Calculated properties

## Ti$_{2}$GaAl [Pmmm, no. 47], (110)-oriented surface, 9.3 Å thick film
MACE-MPA-0 (machine-learned potential) results
surface formation energy: 1.53 J/m^2